{"compound": "titanium mononitride", "space_group": "Fm-3m", "system": "brittle cleavage along a (100) sheet of Zr solutes occupying Ti lattice sites, 2.79 Zr per nm² or 1 per 4 primitive cells of the plane, neutral cell, cut between atomic planes 2.12 Å apart, with Ti and N outermost on both sides", "method": "r²SCAN", "remark": "not checked against measurements", "change in relaxed work of separation per Zr atom (bulk-to-surface segregation energy, negative if embrittling) [eV]": -0.53, "relative change in relaxed work of separation with respect to the pure crystal [%]": -8.0, "energy per unit cross-sectional area to cleave into two relaxed surfaces [J/m²]": 2.72}